With PET-OMAD-S (machine-learned potential), we obtain for InZnTiHf [P4mm, #99] (+1.2% biaxial strain in the (001) plane) (remark: without LO-TO splitting) a maximum zone-center phonon frequency (no LO-TO splitting) of 229 cm^-1. With r²SCAN, we obtain for Ca₂SSe [P4/mmm, #123] (+0.75% biaxial strain in the (001) plane) an E_strained − E_unstrained of 1.055 meV atom⁻¹ and a mean in-plane stress (negative in compression) of 0.997 GPa.